{"compound": "ordered GeS0.2Te0.8", "space_group": "No. 8", "system": "+2.4% isotropic strain within the (001) plane", "method": "PET-OMAD-S (machine-learned potential)", "mean atomic volume [Å^3/atom]": 25.6}